InN(0001)-(2×2)-In_ad, clean surface, neutral B atom on In's site, cell cross-section 1.30 nm² parallel to the surface / HSE06-D3(BJ)//r2SCAN+rVV10 (remark: r2SCAN+rVV10 missed its lab check; includes a rearrangement of the surface) / segregation energy from the fifth atomic layer to an adatom's place (negative if favourable): 0.26 eV / segregation energy from the fifth atomic layer to the top atomic layer (a site that bears an adatom) (negative if favourable): -1.62 eV